1. Ba5Pd2Au in I4/mcm: r2SCAN bulk modulus 24 GPa
2. URhSi in Pnma: r2SCAN bulk modulus 128 GPa
3. MnPd2Ag in P4/mmm: r2SCAN bulk modulus 140 GPa
4. SrCa2Si6 in C2/m: r2SCAN bulk modulus 64 GPa
5. C16H12O in P-1: r2SCAN+rVV10 bulk modulus 11 GPa
6. SrCu9Sn4 in I4/mcm: r2SCAN bulk modulus 103 GPa
7. Ir4SiP in P4/mmm: r2SCAN bulk modulus 289 GPa
8. LuO(NO3) in Aem2: r2SCAN+rVV10 bulk modulus 48 GPa
9. V3S4 in P63/m: r2SCAN bulk modulus 58 GPa
10. Ba2CaAl2P4 in C2/m: r2SCAN+rVV10 bulk modulus 52 GPa
11. MgNbN2 in I41/amd: r2SCAN bulk modulus 249 GPa
12. BiAl(PO4)2 in C2/m: r2SCAN bulk modulus 109 GPa
13. BaSrZrNbO6 in F-43m: r2SCAN bulk modulus 175 GPa
14. IrPdP in P4/nmm: r2SCAN bulk modulus 186 GPa
15. La2Rh4PdSb3 in P-4m2: r2SCAN bulk modulus 128 GPa
16. HfTaFe2 in Fm-3m: r2SCAN bulk modulus 185 GPa